DFT results

Cu4Si4Zr3 (Immm) by r2SCAN → interband ε2 at 0.5 eV 51, interband ε2 at 0.75 eV 23, interband ε2 at 1 eV 20, interband ε2 at 1.25 eV 20, interband ε2 at 1.5 eV 20, interband ε2 at 2 eV 19
Ca2MgPt2 (Immm) by r2SCAN → interband ε2 at 3 eV 9.5, interband ε2 at 5 eV 5.2
Mg2Ni3Ir (R-3m) by r2SCAN → interband ε2 at 0.5 eV 109, interband ε2 at 0.75 eV 63, interband ε2 at 1 eV 48, interband ε2 at 1.25 eV 34, interband ε2 at 1.5 eV 27, interband ε2 at 2 eV 20
Cu4YZr (Pmmm) by r2SCAN → interband ε2 at 0.5 eV 91, interband ε2 at 0.75 eV 69, interband ε2 at 1 eV 50, interband ε2 at 1.25 eV 36, interband ε2 at 1.5 eV 27, interband ε2 at 2 eV 11
CInTi3 (Cmcm) by r2SCAN → interband ε2 at 0.5 eV 43, interband ε2 at 0.75 eV 20, interband ε2 at 1 eV 16, interband ε2 at 1.25 eV 23, interband ε2 at 1.5 eV 20, interband ε2 at 2 eV 19
Ga2Mg3Pt3 (P6_3/mcm) by r2SCAN → interband ε2 at 3 eV 7.1, interband ε2 at 5 eV 6.1
Ge2InPd8 (Immm) by r2SCAN → interband ε2 at 0.5 eV 41, interband ε2 at 0.75 eV 44, interband ε2 at 1 eV 39, interband ε2 at 1.25 eV 38, interband ε2 at 1.5 eV 28, interband ε2 at 2 eV 20
Bi2FeSc6 (P-62m) by r2SCAN → interband ε2 at 0.5 eV 40, interband ε2 at 0.75 eV 33, interband ε2 at 1 eV 29, interband ε2 at 1.25 eV 22, interband ε2 at 1.5 eV 20, interband ε2 at 2 eV 15